Simulation summary

Q: What does HISS give for Mg4IrCu (space group I422) (at 7.5 GPa)?
A: The lowest optical phonon at the zone centre (negative if imaginary) is 124.3 cm⁻¹.

Task: estimate the r2SCAN meta-GGA result for CsK2Cu3As2 (space group R-3m).
Answer: lowest optical phonon at the zone centre (negative if imaginary) 49.72 cm⁻¹, mean electronic relative permittivity 6.972 and long-wavelength refractive index (mean over directions) 2.640